Computed values

PW91 run on Nb2CN [Imma] (remark: doubtful: it includes the strain energy of another functional's geometry) finished: energy relative to the P4/nmm order = -15.80 meV/atom
SevenNet-l3i5 (machine-learned potential) run on L10 PdAu [P4/mmm] finished: energy relative to the P4/nmm order = -44.79 meV/atom
HSE run on Ca2TeSe [P4mm], P4mm configuration, 50% heteroatomic pairs (remark: doubtful: it includes the strain energy of another functional's geometry) finished: energy relative to the P4/nmm order = 9.226 meV/atom